DFT-LDA predicts that PbPdO2 [Imma, No. 74] has a density of states within about 0.4 eV of the Fermi level of 0.092 states/eV per atom.
PW91 gives Ti6SeS5 [P-6m2] (+0.75% biaxial strain in the (0001) plane) a density of states within about 0.4 eV of the Fermi level of 0.603 states/eV per atom.
DFT (PBEsol) gives CuNi4FeS8 [F-43m] (+1% uniaxial strain along [111]) a density of states within about 0.4 eV of the Fermi level of 0.584 states/eV per atom, an energy relative to the unstrained cell of 0.519 meV/atom and a uniaxial stress, positive in tension of 1.152 GPa.
DFT (PBE) gives GeSi6C6Sn [R3m, No. 160] a density of states within about 0.4 eV of the Fermi level of 0.127 states/eV per atom.
DFT (PBEsol) predicts that CoNb3S6 [P6322, No. 182] has a density of states within about 0.4 eV of the Fermi level of 0.495 states/eV per atom.
DFT (r2SCAN) gives TaW3S2Se6 [Pm, No. 6] (under uniaxial strain of -1.5% in the [001] direction) a density of states within about 0.4 eV of the Fermi level of 0.236 states/eV per atom.
SCAN predicts that Sn2WMoSe8 [Imm2, No. 44] has a density of states within about 0.4 eV of the Fermi level of 0.195 states/eV per atom.
DFT (PBEsol) gives Ag5CuSn2 [P21/m, No. 11] a density of states within about 0.4 eV of the Fermi level of 0.253 states/eV per atom.